First-principles data

r2SCAN+rVV10 gives a neutral As atom on Si's site in Cl-covered Si(001)-2×1 (2.36 nm² supercell) (remark: this method missed its lab check) a segregation energy from the ninth atomic layer to the top atomic layer (negative if favourable) of 0.81 eV, a segregation energy from the ninth atomic layer to the second atomic layer (negative if favourable) of -0.08 eV, a segregation energy from the ninth atomic layer to the third atomic layer (between the dimer rows) (negative if favourable) of 0.10 eV, a segregation energy from the ninth atomic layer to the third atomic layer (under a dimer row) (negative if favourable) of -0.07 eV, a segregation energy from the ninth atomic layer to the fourth atomic layer (between the dimer rows) (negative if favourable) of 0.04 eV and a segregation energy from the ninth atomic layer to the fourth atomic layer (under a dimer row) (negative if favourable) of -0.04 eV. RPBE//rev-vdW-DF2 predicts that Ti7Cl16 (Pnnm) (remark: not checked against measurements; open d shells are described poorly without a U) has a formation energy of -1.44 eV per atom. HSE06 hybrid DFT predicts that O vacancy with 2 added F atoms near the amorphous HfO2/amorphous In2O3 interface (1.3 Å deep in a-In2O3, measured from interface 1) (remark: one site in one model; a nearby site is lower; a lower state of another sort isn't counted; a lower structure may be missing; not checked against measurements) has a binding energy (positive if bound) relative to 2 free F atoms (Fermi level at the VBM of amorphous In2O3) of 3.59 eV, a binding energy (positive if bound) relative to 2 free F atoms (Fermi level at mid-gap of amorphous In2O3) of 5.63 eV and a binding energy (positive if bound) relative to 2 free F atoms (Fermi level at the CBM of amorphous In2O3) of 7.67 eV. HSE06-D3(BJ)//r2SCAN+rVV10 predicts that the reaction SiMe3(NMe2) → SiC5H15N(H)* (in which the surface's O-H bond parts, with what it took from the surface in brackets; SiMe3(NMe2) = (dimethylamino)trimethylsilane) on amorphous WO3 with 4.1 OH/nm² (model of the native oxide on W) (surface cell area 1.46 nm²) (remark: not checked against measurements; one patch of a glass that a learned potential made) has a reaction energy (from the separated reactants to the adsorbed products) of -1.91 eV. transition-state theory on ωB97M(2)//PBE0-D3(BJ) predicts that the gas-phase reaction SbH3 + H2O → SbH2(OH) + H2 (remark: not checked against measurements; the barrier from the reactants' complex may be much higher) has a log10 of the rate per molecule in s⁻¹ under 100 Pa of the co-reactant (200 °C) of -16.4, a log10 of the rate per molecule in s⁻¹ under 100 Pa of the co-reactant (300 °C) of -12.9 and a log10 of the rate per molecule in s⁻¹ under 100 Pa of the co-reactant (400 °C) of -10.4. r2SCAN meta-GGA gives an O atom (bonded to 2 Ga and 1 Zn at 1.83 to 2.04 Å) in low-density amorphous structure of InGaZnO4 at 5.24 grams per cubic centimetre (no defects, quench #6) (remark: such values missed their lab check; a learned potential made the glass) a quadrupole coupling C_Q of ¹⁷O of 5.17 MHz and a field-gradient asymmetry η of 0.69. LAK on r2SCAN geometries gives a Ga atom (bonded to 4 O; 2.56 Å from the defect) at an O vacancy (charge +2; the missing O was bonded to 1 In and 2 Ga; nearest metals Ga at 2.3 Å, In at 2.5 Å, Ga at 2.6 Å, In at 3.1 Å and In at 3.6 Å) in amorphous In-Ga-Zn-O (In:Ga:Zn = 2:1:1) (remark: such values missed their lab check; a learned potential made the glass) a quadrupole coupling C_Q of ⁷¹Ga of 22.8 MHz. optB88-vdW//rev-vdW-DF2 predicts that the elementary step Zn(C2H5)2Cl* + * → Zn(C2H5)2* + Cl* on Ru(0001) (remark: the same calculation in rev-vdW-DF2 missed its lab check; a reactant or product has no intact minimum; further bonds break past the saddle) has an activation barrier from the adsorbed reactant of 0.11 eV. transition-state theory on HSE06-D3(BJ)//r2SCAN+rVV10 predicts that MoOF4 adsorbed on a full inhibitor layer of acetic acid (bound by AcOH + NH2* → C2H3O2* + NH3; 4.3 per nm²), less one molecule per cell, on a-Si3N4 surface bearing 4.3 NH2 groups and 4.3 NH groups per nm² (cell footprint 1.16 nm², gas pressure set to 10 Pa) (remark: not checked against measurements; one patch of a glass that a learned potential made; the slab has a lower form; with estimated vibrations) has a log10 of the equilibrium fractional coverage by the intact molecule, ignoring reactions (400 °C) of -4.1. r2SCAN ΔSCF on r2SCAN+rVV10 geometries gives an O atom (in CH2O; bonded to C, and to 2 Mo of the surface) of the adsorbed product of the step OMe* → H2C=O* + H* (earlier: OMe is adsorbed alone) on clean Mo(110) (coverage 0.89 × 10¹⁴ cm⁻²) (remark: the product may have lower forms) a core-level O 1s binding energy (from the Fermi level, calibrated to one measured line) of 531.21 eV. PBEsol on r2SCAN geometries predicts that slip by 1/3[1-100] on (0001) in ZnO (P63mc) (in the glide set, with 10×10²⁰ free electrons per cm³) (remark: not checked against measurements) has a unstable stacking fault energy (relaxed only along the normal) of 948 mJ/m² and a fault energy after the whole slip (relaxed only along the normal) of 44.4 mJ/m². r2SCAN+rVV10 predicts that the band of the Si-H stretch of SiH3 bonded to Si (one mode per cell) at the reacting site after the step SiH3Cl(g) → SiH3* + Cl* (at two bonded surface atoms (bare Si and bare Si)) on Si(110) with adsorbed H covering the rest of the surface (1.3 nm² surface cell) (remark: the product may have lower forms) has a mean length of the stretching bonds of 1.480 Å and a Cartesian force constant between the bond's two atoms (along the bond) of 17.1 eV/Å². binary-encounter-Bethe (BEB) theory on Hartree-Fock orbitals with an ωB97M-V threshold predicts that gaseous Si(NEt2)(OMe)3 (name: (diethylamino)trimethoxysilane) (remark: not checked against measurements) has a peak total electron-impact ionization cross section of 27.5 Å² and an electron energy at the peak of the ionization cross section of 82 eV. rev-vdW-DF2//r2SCAN+rVV10 predicts that (cyclopentadienyl)tris(dimethylamido)hafnium adsorbed on a full inhibitor layer of aniline (bound by aniline + OH* → C6H6N* + H2O; 4.2 per nm²), less one molecule per cell, on amorphous HfO2 surface bearing 6.7 OH groups per nm² (surface cell area 1.19 nm²) (remark: not checked against measurements; one patch of a glass that a learned potential made) has a molecular adsorption energy (negative if bound) of -0.72 eV. DFT-LDA predicts that vacancy-compensated Gd-doped Pca2₁ Hf0.5Zr0.5O2, Gd on 6.25% of cation sites and vacancies on 1.56% of O sites (film orientation (001), biaxial strain +3%, alloy model: one Hf15Zr15Gd2O63 SQS, domain state: single, tensor axes: 1 = long axis, 3 = P direction from the fluorite reference) (remark: not checked against measurements) has a piezoelectric constant e33 of -2.37 C/m², a piezoelectric constant e31 of -2.81 C/m², a piezoelectric constant e32 of -2.00 C/m², a piezoelectric constant e15 of -0.57 C/m² and a piezoelectric constant e24 of 0.43 C/m². r2SCAN-D4//ωB97X-D3(BJ) predicts that the gas-phase dissociative ionization e⁻ + GaMe2(SH) → GaMe2⁺ + SH + 2 e⁻ (remark: not checked against measurements) has a thermochemical threshold energy at 0 K of 9.75 eV. PBEsol on HSE06 geometries predicts that Mg on In's site next to a vacancy of In in bixbyite In2O3 (Ia-3) (charge -1, spin 1/2, on the In site with 6 O at a mean 2.18 Å and the In site with 6 O at a mean 2.19 Å, about C1 symmetry, nucleus: In with 6 O at 2.11 to 2.47 Å, 2.47 Å from the atom with the most spin) (remark: the isotropic part lacks core polarization) has an isotropic ¹¹⁵In hyperfine coupling a of -42.5 MHz and an axial ¹¹⁵In hyperfine coupling b (A∥ = a + 2b) of -0.37 MHz. r2SCAN+rVV10 gives the reaction O-H* + O-HfCl3* → (O)2HfCl2* + HCl (later ligand exchange; following O-H* + HfCl4 → O-HfCl3* + HCl; the grafted Hf is bonded to one O and two OH of the surface) on hydroxylated α-Al2O3(0001) with 15.3 bridging OH/nm² (1.37 nm² supercell) (remark: not checked against measurements) a reaction energy (to the separated products) of 2.18 eV, a reaction energy (to the separated products, at the best site found) of 1.83 eV, a reaction energy (to the adsorbed products, before desorption) of 1.53 eV and a desorption energy of the gaseous product of 0.65 eV. ωB97M-V/SMD//B3LYP-D4 predicts that the aqueous cleavage of the Si-O bond of Si(CH3)-O at a corner of the cage Si4O6, whose other corners bear H (a cluster model of a low-k organosilicate) by HF (plus 3 explicit H2O, etchant conc. 1 M, proceeding associatively) (remark: this method missed its lab check) has an electronic energy of the reactant complex relative to the separated reactants of -20.8 kJ/mol, an electronic energy of the first transition state relative to the separated reactants (Si-F forms and H transfer) of 3.2 kJ/mol, an electronic energy of the intermediate relative to the separated reactants (adduct) of -10.0 kJ/mol, an electronic energy of the second transition state relative to the separated reactants (Si-O breaks and 2 H transfers) of -2.4 kJ/mol and an electronic energy of the product complex relative to the separated reactants of -96.7 kJ/mol. r2SCAN on r2SCAN+rVV10 geometries predicts that intact adsorbed SiF2 on clean RuAl(110) surface (coverage 1.00 × 10¹⁴ cm⁻²) has a work function with the adsorbate of 5.39 eV. r2SCAN+rVV10 predicts that one Xe atom in Si36N22C28H54 model of a-SiCN:H at 39 at% H (transition state with closest guest–host pair Xe···H at 2.59 Å, in one cell's bottleneck centred 0.98 Å from the nearest atom of the glass without the guest) (remark: the glass is a bond-switching model) has a harmonic wavenumber of the guest with the glass held still (highest mode) of 120 cm-1 and a harmonic wavenumber of the guest with the glass held still (2nd highest mode) of 100 cm-1. HSE06 on r2SCAN+rVV10 geometries gives wurtzite AlN with Yb on 16.7% of the cation sites (stress-free, one quasi-random Al40Yb8N48 cell, uniform polarization reversal through the layered hexagonal structure) (remark: not checked against measurements) a switching barrier of 213.3 meV per formula unit. DFT (PBEsol) gives the fcc Cu(111) / 7 atomic planes of Ta-terminated WC-type TaN(0001) / fcc Cu(111) junction (layers given from bottom to top, coincidence supercell of 4:3:4 surface cells, strain ≤ 0.4%, close-packed directions rotated by 30° then 30° from one crystal to the next, leads in twin orientation) (remark: the same calculation in r2SCAN missed its lab check; an idealized interface) a work of adhesion (between the TaN and the upper Cu) of 4.03 J/m². ωB97X-D3(BJ) gives gaseous ZnCpCl⁺ (doublet, rearranged, cation of: chloro(cyclopentadienyl)zinc) a Hirshfeld charge on the Zn atom of 0.64 e, a Hirshfeld charge on the Cl atom of -0.21 e, a Hirshfeld spin population on the Zn atom of 0.01 and a Hirshfeld spin population on the Cl atom of 0.00.